Calculated properties

Compound & Space group & Case & Theory & Remark & Result \\
\hline
amorphous gallium zinc oxide with an atomic Ga:Zn ratio of 5:1 & - & O atom (bonded to 2 Ga and 1 Zn at 1.80 to 1.98 Å), defect-free, quenched sample 5 & LAK on r2SCAN geometries & such values missed their lab check; a learned potential made the glass & ¹⁷O quadrupole coupling constant (C_Q) -5.05 MHz \\
amorphous Ga-Zn oxide (Ga:Zn = 1:5) & - & O atom (neighbours Ga at 1.84 Å (which has 4 O), Zn at 1.87 Å (3 O), Zn at 1.94 Å (4 O); 2.41 Å from the defect) at an O vacancy (charge +2; the missing O was bonded to 1 Ga and 3 Zn; nearest metals Zn at 2.1 Å, Zn at 2.2 Å, Zn at 2.3 Å, Ga at 2.4 Å and Zn at 3.5 Å), 1 eV broadening, energy scale calibrated to ZnO's measured peak & r2SCAN with half a core hole & such values missed their lab check; a learned potential made the glass; includes a lasting rearrangement of the glass & O K-edge onset energy (σ = 0.25 Mb) 531.84 eV; centre of gravity of the oxygen K-edge X-ray absorption spectrum over 528–548 eV 538.92 eV; 1st peak energy in O K-XANES (of 2 peaks) 536.4 eV; O K-edge NEXAFS peak energy (2nd peak out of 2) 545.5 eV \\
monoclinic hafnium dioxide & #14 & Mg_Hf–W_Hf, in its lowest form at each charge & hybrid DFT (HSE06) & the supercell may bias an open shell's anisotropy; not checked against measurements & change in charged-state formation energy at EF = VBM, q = -2, hydrostatic ΔV/V = -1.5% -7 meV; change in charged-state formation energy at EF = VBM, q = -2, hydrostatic ΔV/V = +1.5% 41 meV; change in defect formation energy at -2% biaxial strain in the (001) plane for charge state -2, with the Fermi level at the VBM 41 meV; change in defect formation energy at +2% biaxial strain in the (001) plane for charge state -2, with the Fermi level at the VBM -23 meV; change in defect formation energy at -1% strain under uniaxial stress along [100], charge state -2, Fermi level at the VBM 73 meV; change in defect formation energy at +1% strain under uniaxial stress along [100], charge state -2, Fermi level at the VBM -70 meV \\
atomic H on Si-terminated PtSi(011) (b < a < c setting) with 7.6 Pt per nm² preadsorbed & - & 1.58 nm² cell & RPBE//rev-vdW-DF2 & the same calculation in rev-vdW-DF2 missed its lab check on clean surfaces; the surface itself rearranges; the layer rearranges into a lower form than its reference & formation energy relative to H₂(g) -0.52 eV; E_ads − E_ads(clean surface), positive if weaker 0.07 eV \\
octafluorocyclobutane adsorbed on Si(111), with one Cl on each top Si atom & - & coverage 0.87 per nm², intact & RPBE-D3//r2SCAN+rVV10 & not checked against measurements & adsorption energy (negative if bound) -0.16 eV \\
GaEt3 adsorbed on bare Pd(111) & - & coverage 0.95 per nm², reacted: split into GaC2H5 (on Pd) and 2 × C2H5 (on Pd), 2 Ga-C bonds opened & r2SCAN+rVV10 & this method missed its lab check; other products may be lower & reactive adsorption energy E_ads vs. gas-phase adsorbate (more negative = stronger binding) -3.62 eV \\
wurtzite Zn₀.₆₇Mg₀.₃₃O containing 16.7 at.% strontium relative to total cations & - & stress-free, one quasi-random Zn24Mg16Sr8O48 cell & DFT (r2SCAN) & the same calculation in HSE06 missed its lab check & calculated band gap Eg (counting any defect levels) 2.32 eV \\
MoF₅* → MoF₄* + F* step on Si-terminated t-MoSi₂(112) at a N(CH₃)₂ precoverage of 3.2 nm⁻² & - & 1.24 nm² cell & harmonic transition-state theory on rev-vdW-DF2 & this method missed its lab check on clean surfaces' barriers; an adsorbed state may be short-lived; it may split as it lands; no saddle, as the path falls straight to the products; may be too fast, as any rise to the separated fragments isn't counted; further bonds break past the saddle & base-10 logarithm of the forward reaction rate constant in s⁻¹ at 200 °C 10.7; base-10 logarithm of the forward reaction rate constant in s⁻¹ at 300 °C 11.0; base-10 logarithm of the forward reaction rate constant in s⁻¹ at 400 °C 11.2 \\